(110)-oriented zinc blende HgSe surface, 8.7 Å thick layer by r2SCAN meta-GGA → theoretical electronic band gap 0.83 eV; vs expt.: bulk HgSe (F-43m): band gap = 0.0 eV (zero-gap material)